Q: What does r2SCAN+rVV10 with the RPA's correction give for a neutral vacant In site in tetragonal thallium indium ditelluride (#140)?
A: The V_In formation energy (RPA-corrected) is 2.76 eV.